{"compound": "pristine Cu(111) against a methylated amorphous SiO2 model of SiOCH bearing 2.8 Si-CH3 and 1.4 OH groups per nm²", "system": "initial uptake of HfCl4 after the inhibitor pyridine (100 Pa; a layer with a one-molecule gap in each cell wherever it stays), precursor at 10 Pa", "method": "transition-state theory on optB88-vdW//r2SCAN+rVV10 (no better than guessing on published processes)", "remark": "r2SCAN+rVV10 missed its lab check on sticking probabilities; first steps on ideal surfaces, not a film's selectivity; one patch of a glass that a learned potential made; the limits are for a further step that takes 1 s or no time; the slab may have a lower form; this approach missed its lab check on selectivity; uptake on Cu(111) is rough", "lower limit of log_10[R_uptake(Cu(111))/R_uptake(SiOCH)] at 150 °C": -8.0, "lower limit of log_10[R_uptake(Cu(111))/R_uptake(SiOCH)] at 250 °C": -9.0, "lower limit of log_10[R_uptake(Cu(111))/R_uptake(SiOCH)] at 350 °C": -9.5, "upper limit of the log10 uptake-rate ratio Cu(111)/SiOCH at 150 °C": 0.1, "upper limit of the log10 uptake-rate ratio Cu(111)/SiOCH at 250 °C": 0.5, "upper limit of the log10 uptake-rate ratio Cu(111)/SiOCH at 350 °C": 1.0}